Computed values

Task: estimate the HSE06 result for a Si dangling bond (backed by two O and one Si) with added S near the interface of SiO2 on Si0.75Ge0.25(110) strained to Si (within non-crystalline SiO2, 1.4 Å from interface no. 1) (remark: one site in one model; the site was built around H, so may be tight; a lower structure may be missing; the passivant also bonds to other atoms; not checked against measurements).
Answer: passivation reaction energy (negative if exothermic) exchanging atoms with orthorhombic S8 (Fermi level at mid-gap of Si0.75Ge0.25) -1.14 eV and passivation reaction energy (negative if exothermic) from H2S, releasing H2 (Fermi level at mid-gap of Si0.75Ge0.25) -0.72 eV

Task: estimate the HSE06 on r2SCAN geometries result for an O atom (bonded to 3 In; 3.00 Å from the defect) at an O vacancy (charge +2; the missing O was bonded to 3 In and 1 Ga; nearest metals In at 2.4 Å, In at 2.4 Å, Ga at 2.5 Å, In at 2.6 Å and Ga at 3.1 Å) in a-In-Ga-O (cation ratio In:Ga = 1:1) (remark: such values missed their lab check; a learned potential made the glass; includes a lasting rearrangement of the glass).
Answer: ¹⁷O NMR quadrupolar coupling parameter C_Q 5.83 MHz

Task: estimate the PBE0-D3(BJ)/SMD//B3LYP-D4 result for the aqueous cleavage of the Hf-N bond of Hf(OH)3-NHHf(OH)3 (a cluster model of the oxidised surface of a nitride of Hf) by HF2⁻ (3 further explicit waters, etchant at 1 mol/L, a path on which the metal first binds the new group) (remark: this method missed its lab check; the change with temperature is unreliable; rough, as its top isn't a saddle; the metal has fewer neighbors than in many solids, so may react far more easily than its film; the metal may hold too few waters; ωB97M-V's barriers on metals are below measured ones; forms with a further bridge, which can be much lower, were left out).
Answer: decadic logarithm of the Eyring–Polanyi rate per bond in s⁻¹ at 80 °C with etchant at 1 mol dm⁻³ 4.0

Task: estimate the PBEsol result for lateral Hf diffusion within the coincidence-lattice interface of Ir(111) on Ti-terminated TiN(111) (commensurate 16:13 interface supercell, rotated 13.9°, TiN strained 0.8%/0.8%) (remark: the same calculation in r2SCAN missed its lab check; an idealized interface; metastable, as the host can rebuild around the defect).
Answer: diffusion activation energy along [-101], including any defect formation 3.98 eV, diffusion activation energy along [1-21], including any defect formation 3.98 eV, change in diffusion activation energy from bulk to boundary (direction of lowest activation energy) -0.55 eV and ΔQ + E_seg for the direction of lowest activation energy, with ΔQ = Q_gb − Q_bulk -0.55 eV

Task: estimate the HISS result for interstitial O near the interface of SiO2 on the polar faces of 4H-SiC (7.2 Å into the 4H-SiC from interface 1, the Si face, (0001), of 4H-SiC against SiO2, bonded to 1 C + 2 Si at charge +2, bonded to 4 Si at charge -2) (remark: one site in one model; the same calculation in HSE06 missed its lab check).
Answer: defect effective U parameter centered on charge state -1 -3.52 eV

Task: estimate the optB88-vdW//rev-vdW-DF2 result for adsorbed SiH3 on tetragonal WSi2(112) (Si termination, 12.9 O/nm² preadsorbed) (periodic surface cell of 1.24 square nanometres) (remark: the same calculation in rev-vdW-DF2 missed its lab check on clean surfaces; the surface itself rearranges; an adsorbed state may be short-lived; may include a further rebuilding of the surface).
Answer: change in E_ads with respect to the pristine surface (positive = less strongly bound) 0.50 eV

Q: What does PBEsol ΔSCF on r2SCAN+rVV10 geometries give for a Cl atom (bonded to 3 W of the surface; one of 2 alike) of the adsorbed product of the step TiCl3* → TiCl2* + Cl* (earlier: TiCl4 dissociates at its bond to Cl) on clean W(110) (at a coverage of 0.88/nm²) (remark: not checked against measurements; the product may have lower forms)?
A: The Cl 2p3/2 binding energy shift relative to Cl bonded to Ti in gas-phase TiCl4 (work function of the adsorbate-free surface added) is -1.53 eV.

Task: estimate the r2SCAN result for Ru substituting for Al at the Σ9 (221)[1-10] symmetric tilt grain boundary in CsCl-type NiAl (1.35 solute atoms per nm²) (remark: not checked against measurements; a lower structure may exist).
Answer: segregation energy relative to the equivalent site in bulk NiAl (negative if bound), most stable site -0.97 eV

Q: What does LAK on r2SCAN geometries give for Br-substituted ZnTe (F-43m, Te-site dopant fraction 6.25%, dopant concentration 1.1×10²¹ cm⁻³) (periodic dopant array, charge state q = 0, cell fixed to the undoped r2SCAN+rVV10 lattice, no SOC) (remark: the same calculation in HSE06 missed its lab check; the sampled k-points may miss some valleys)?
A: The upward shift of the absorption onset energy (pristine host, same electron density, uniform neutralising background) is 0.624 eV, the m*_e,opt of the undoped host at matched carrier density with jellium compensation is 0.290 m₀ and the unscreened ħω_p (undoped host, same electron count, jellium background) is 2.30 eV.

Q: What does r2SCAN+rVV10 give for a surface Mo atom (bonded to H and 10 Mo, and to Al of the adsorbate; 0.1 Å above the adsorbate-free surface's top heavy atom; one of 3 alike) beside reacted AlH3(NMe3) (split into C3H11AlN (on Mo) and H (on Mo)) on bare Mo(110) (coverage 0.89 per nm²) (remark: other products may be lower)?
A: The internuclear distance of the molybdenum-hydrogen bond is 1.86 angstrom, the shortest Mo–Mo bond length is 2.70 angstrom, the longest Mo-Mo bond distance is 3.22 angstrom and the substrate–adsorbate bond distance d(Mo–Al) is 2.55 angstrom.

Task: estimate the PBE0-D3(BJ) result for the gas-phase reaction VI4 + NH3 → VI3(NH2) + HI (remark: not checked against measurements).
Answer: ΔS_rxn at 298 K and 1 bar 20 J/(mol K)

Q: What does rev-vdW-DF2 give for one Re atom on free-standing monolayer 1H-NbS2 with one S vacancy in the upper face (where it lands from below)?
A: The net atomic charge of Re from Bader analysis is 0.40 e, the atomic moment of rhenium by Hirshfeld analysis is 0.00 μB, the spin moment of the whole cell (N↑ − N↓) is 0.0 μB, the shortest Re–S interatomic distance is 2.25 angstrom and the shortest Re–Nb interatomic distance is 2.70 angstrom.